## CaTiSb2 in R-3m, #166, Zr atom occupying a Ti lattice site (Zr_Ti), 1 out of 7
BEEF-vdW results
remark: doubtful: it includes the strain energy of another functional's geometry
ΔE_sub: -0.56 eV

## Ba2Ca2SbBiS in I4mm, #107, N atom occupying a S lattice site (N_S), 1 out of 5
DFT (PBEsol) results
remark: doubtful
ΔE_sub: 1.79 eV

## Fe2Al3Si in Fd-3m, Ge substituting for Al, 1 in 12
optB86b-vdW results
remark: doubtful: it includes the strain energy of another functional's geometry
ΔE_sub: 0.84 eV

## HfZrMoRh in F-43m, #216, Ni atom occupying a Rh lattice site (Ni_Rh), 1 out of 8
HSE06 hybrid DFT results
ΔE_sub: 1.44 eV

## AuAgC4N4 in P2/c, #13, As atom occupying a N lattice site (As_N) (site 2 of 2), 1 out of 16
r2SCAN meta-GGA results
ΔE_sub: 2.15 eV

## pyrite platinum pernitride, Au atom occupying a Pt lattice site (Au_Pt), 1 out of 8
BEEF-vdW results
ΔE_sub: 2.59 eV

## Sr2LaRh4Sb3 in C222, #21, Ni atom occupying a Rh lattice site (Ni_Rh) (site 1 of 3), 1 out of 12
r2SCAN meta-GGA results
remark: doubtful: it includes the strain energy of another functional's geometry
ΔE_sub: 0.60 eV

## PdRhSe3 in R-3, #148, Sc atom occupying a Rh lattice site (Sc_Rh), 1 out of 6
r2SCAN meta-GGA results
ΔE_sub: -2.69 eV

## ordered GaTe0.25Se0.75 in Pmn2_1, #31, S atom occupying a Te lattice site (S_Te), 1 out of 4
DFT-LDA results
remark: doubtful: it includes the strain energy of another functional's geometry
ΔE_sub: -0.90 eV

## IrO2 in P42/mnm, Pb substituting for Ir, 1 in 8
r2SCAN meta-GGA results
remark: doubtful
ΔE_sub: 0.90 eV

## BaTiO3 (barium titanium oxide) in Amm2, #38, Se atom occupying a Ti lattice site (Se_Ti), 1 out of 6
HSE06 hybrid DFT results
ΔE_sub: 7.99 eV

## BaNi3Ge2 in P6_3/mmc, #194, Ga atom occupying a Ge lattice site (Ga_Ge), 1 out of 12
r2SCAN meta-GGA results
ΔE_sub: 0.29 eV

## Bi2Sn3As6 in Cm, #8, Pb atom occupying a Sn lattice site (Pb_Sn) (site 3 of 3), 1 out of 9
rev-vdW-DF2 results
remark: doubtful: it includes the strain energy of another functional's geometry
ΔE_sub: 0.06 eV

## Sc2ZrN3 in P-3m1, Ti substituting for Zr, 1 in 4
HSE06 hybrid DFT results
ΔE_sub: 0.39 eV

## Mo6IrCu in Pm-3, #200, Pt atom occupying a Cu lattice site (Pt_Cu), 1 out of 4
SevenNet-0 (machine-learned potential) results
ΔE_sub: -1.24 eV

## Zr2TiNb2N5 in I4mm, #107, Se atom occupying a N lattice site (Se_N) (next to 2 Nb and 4 Zr), 1 out of 25
GAM results
remark: doubtful: it includes the strain energy of another functional's geometry
ΔE_sub: 4.24 eV

## MgCd3SeTe3 in Amm2, #38, Br atom occupying a Se lattice site (Br_Se), 1 out of 4
SOGGA11 results
remark: doubtful: it includes the strain energy of another functional's geometry
ΔE_sub: 1.13 eV

## Zn2GeO4 (zinc germanate) in I4_1/amd, #141, Si atom occupying a Ge lattice site (Si_Ge), 1 out of 4
r2SCAN meta-GGA results
ΔE_sub: -3.15 eV

## MgNiSi in P4/nmm, #129, Al atom occupying a Ni lattice site (Al_Ni), 1 out of 8
r2SCAN+rVV10 results
remark: doubtful
ΔE_sub: 0.76 eV

## Ti2Sn in P6_3/mmc, #194, Mg atom occupying a Ti lattice site (Mg_Ti) (11-fold site), 1 out of 24
HSE06 hybrid DFT results
ΔE_sub: 1.18 eV

## TaCu2Al in P4mm, Ga substituting for Al, 1 in 8
MACE-MPA-0 (machine-learned potential) results
ΔE_sub: 0.29 eV

## Pt7Cu2 in P-31m, #162, Ag atom occupying a Cu lattice site (Ag_Cu), 1 out of 6
MACE-MPA-0 (machine-learned potential) results
ΔE_sub: 0.57 eV

## D022 NbPd3, Hf atom occupying a Pd lattice site (Hf_Pd) (site 1 of 2), 1 out of 27
PET-OMat-S (machine-learned potential) results
ΔE_sub: 0.39 eV

## As2Se3 in C2/m, Te substituting for As (6-fold site), 1 in 12
r2SCAN+rVV10 results
remark: doubtful
ΔE_sub: 0.96 eV

## CsC2N2I3 in Pmmn, Si substituting for N, 1 in 8
DFT (PBEsol) results
ΔE_sub: 3.94 eV

## Na4Ag2PSb in Amm2, #38, Ge atom occupying a Sb lattice site (Ge_Sb), 1 out of 4
MACE-MPA-0 (machine-learned potential) results
ΔE_sub: 1.10 eV

## Sc2Zn2O5 in R3m, #160, Pb atom occupying a Sc lattice site (Pb_Sc) (5-fold site), 1 out of 8
r2SCAN meta-GGA results
ΔE_sub: 8.75 eV

## β-tellurium monoiodide, Se atom occupying a Te lattice site (Se_Te) (5-fold site), 1 out of 12
TM results
remark: doubtful: it includes the strain energy of another functional's geometry
ΔE_sub: 0.15 eV

## Rh2NiZn3 in P-3m1, Ga substituting for Zn (next to 1 Ni, 7 Rh and 6 Zn), 1 in 18
optPBE-vdW results
remark: doubtful: it includes the strain energy of another functional's geometry
ΔE_sub: -0.88 eV

## Cs4AuHCl2 in P2/m, #10, O atom occupying a Cl lattice site (O_Cl) (site 1 of 2), 1 out of 8
MACE-MPA-0 (machine-learned potential) results
ΔE_sub: 1.52 eV

## Pb2Cd2S3Se in R-3m, #166, Te atom occupying a Se lattice site (Te_Se), 1 out of 4
DFT (PBEsol) results
ΔE_sub: 0.67 eV

## Pt2Zn3Sn2 in P6_3/mmc, #194, Al atom occupying a Zn lattice site (Al_Zn) (9-fold site), 1 out of 18
r2SCAN+SOC results
remark: doubtful: it includes the strain energy of another functional's geometry
ΔE_sub: -0.57 eV